DFT results

1. bixbyite In2O3, Mg–Si defect pair (Mg_In–Si_In), charge +1, spin 1/2, on the In site with 6 O at a mean 2.18 Å and the In site with 6 O at a mean 2.19 Å, about C1 symmetry, nucleus: In with 6 O at 2.13 to 2.23 Å, 4.76 Å from the atom with the most spin: DD-PBE0 on HSE06 geometries (remark: a lower, rearranged state exists) quadrupolar coupling constant C_Q of ¹¹⁵In 113 MHz, atomic spin population (Voronoi partitioning) 0.001 electrons